First-principles data

InGeTe3 (P-31m, #162), ε_biax = +0.5% in the (0001) plane
functional: rev-vdW-DF2
computed bandgap energy: 0.15 eV

Nb2MoRu (Fm-3m, #225)
functional: PBEsol
computed bandgap energy: 0.00 eV

Cs2CdPb (Cmcm)
functional: SG4
computed bandgap energy: 0.23 eV

RbNdS2 (R-3m, #166), shear strain of +1.5% between the [0001] and [11-20] directions
functional: PBEsol
computed bandgap energy: 0.00 eV

Ba2SrZr2HfO9 (P-3m1, #164)
functional: HSEsol
computed bandgap energy: 4.78 eV

CsScMnCl6 (P312, #149)
functional: HSE06
computed bandgap energy: 4.69 eV

Cd5ZnS2Te4 (Cm, #8)
functional: HSE06
computed bandgap energy: 1.38 eV

AgBi2Sb (P2/m, #10), in the AgSn2Sb lattice
functional: r²SCAN
computed bandgap energy: 0.00 eV

La4SnSbTe2 (P2/m)
functional: r²SCAN
computed bandgap energy: 0.00 eV

zincblende MgS
functional: DD-r2SCANH
computed bandgap energy: 5.69 eV

Ni6Ga2Zn (C2/m, #12)
functional: HSEsol
computed bandgap energy: 0.00 eV

CoAgCuAl5 (P3m1, #156)
functional: PBEsol+DMFT
computed bandgap energy: 0.00 eV

SnCo2SeS2 (C2/m, #12)
functional: r2SCAN-L
computed bandgap energy: 0.00 eV

Ti3IrCo2 (P-3m1, #164)
functional: OFR2
computed bandgap energy: 0.00 eV

BaNiO2 (Cmcm), +0.8% biaxial strain in the (100) plane
functional: LDA
computed bandgap energy: 0.24 eV

Sc4Co2NiZn (R-3m, #166)
functional: PBEsol
computed bandgap energy: 0.00 eV

In4SiS3 (P2/c, #13)
functional: HISS+SOC
computed bandgap energy: 0.00 eV

Al2SnSe (I-42d), at 4 GPa
functional: WC
computed bandgap energy: 0.91 eV

Sc2LiAgS4 (Ima2, #46)
functional: r2SCANh
computed bandgap energy: 1.74 eV

Ti6O (P-31m, #162), +2% axial strain in the [0001] direction
functional: WC
computed bandgap energy: 0.00 eV

Sr3Ta2TiO9 (P-3m1, #164), -2.4% uniaxial deformation along [11-20], cell otherwise fixed
functional: r2SCAN+D3(BJ)
computed bandgap energy: 0.00 eV

PbCdSe2 (P63mc)
functional: GLLB-SC
computed bandgap energy: 2.15 eV

RbAlP (C2/m, #12), -0.8% axial strain in the [010] direction
functional: optB88-vdW
computed bandgap energy: 0.77 eV

MgZn5Se2Te4 (P3m1), +2.25% uniaxial strain along [1-100], other dimensions held
functional: M06-SX
computed bandgap energy: 1.67 eV